Calculated properties

single W atom on freestanding 1H-NbS2 monolayer with an S divacancy formed by removing the top and bottom S atoms of one column, saddle-point geometry for through-sheet diffusion
functional: rev-vdW-DF2
energy cost of deforming the sheet: 4.16 eV

one Bi atom on a free-standing octahedral (1T) ZrS2 monolayer missing one S atom from its upper face, saddle-point geometry for through-sheet diffusion
functional: r2SCAN+rVV10
energy cost of deforming the sheet: 4.69 eV